crystal & symmetry & system & method & remark & result \\
\hline
2H-MoS₂ & P6₃/mmc, hexagonal & vacant Mo site (Vac_Mo) & r2SCAN & - & acceptor ionization energy (0/-) 0.05 eV; (-/2-) CTL above the VBM 0.49 eV \\
Sc2FeGe2 & C2/m & (100) surface, ending in Ge over Sc and Ge & r2SCAN & - & workfunction 3.81 eV \\
InAlP2 & P-4m2 & interstitial P & r2SCAN with HSE06 band edges & - & no. of unpaired electrons for defect charge +1 0.00; no. of unpaired electrons for defect charge 0 1; no. of unpaired electrons for defect charge -1 0.00 \\
PbSe0.111S0.889 & Fm-3m & random alloy & HSE06 & - & calculated bandgap 0.79 eV \\
monoclinic Sc₅GeSe₅(0 1 0) & C2/m, monoclinic & Sc₅GeSe₅-terminated, with Sc₅GeSe₅ beneath & r2SCAN & - & workfunction 3.82 eV \\
cotunnite-type CaF₂ & - & Mg substituting for Ca (Mg_Ca) & HSE06 & further charges may be stable & (+/0) CTL above the VBM 0.87 eV; donor ionization energy (+/0) 9.15 eV; (0/2-) CTL above the VBM 9.26 eV; (0/2-) CTL below the CBM 0.75 eV \\
YAl7N8 & Cm & C on N's site, site 2a at 0.7 0 0.01 & r2SCAN with HSE06 band edges & further charges may be stable & (3+/+) CTL above the VBM 0.30 eV; (3+/+) CTL below the CBM 4.23 eV; (+/0) CTL above the VBM 0.92 eV; donor ionization energy (+/0) 3.61 eV; acceptor ionization energy (0/-) 1.38 eV; (0/-) CTL below the CBM 3.15 eV \\
InF3 & R-3c & (0001) surface, ending in half a plane of F over In & r2SCAN & - & E_SS − E_V (filled surface states) 1.35 eV; direction-averaged surface stress (tensile positive) 0.6 N/m \\